First-principles data

HSE06 predicts that Se_N in aluminium nitride (AlN) (q = 0, S = 1/2, approximate Cs symmetry) has a net spin magnetization summed over all Al sites of 0.64 electrons, a net spin magnetization summed over all N sites of 0.36 electrons and a net spin magnetization summed over all Se sites of 0.00 electrons.